SiTeS (space group Pbam, no. 55), temperature: 300
functional: r2SCAN+rVV10
lattice thermal conductivity along the most conductive direction at 300 K (BTE, r2SCAN): 5.85 W m-1 K-1
isotropic average of the lattice thermal conductivity tensor at 300 K without isotopic disorder (phonon Boltzmann equation, r2SCAN meta-GGA): 2.42 W m-1 K-1
relative weight of four-phonon processes in the scattering of heat-conducting phonons at 300 K (r2SCAN Boltzmann transport): 35.4 %
thermal-conductivity-weighted median phonon mean free path at 300 K from r2SCAN BTE calculations: 17.8 nm
κ_lat along the a axis at 300 K from the phonon Boltzmann equation in r2SCAN: 0.55 W m-1 K-1
b-axis lattice thermal conductivity at 300 K from the Boltzmann transport equation with r2SCAN: 0.58 W m-1 K-1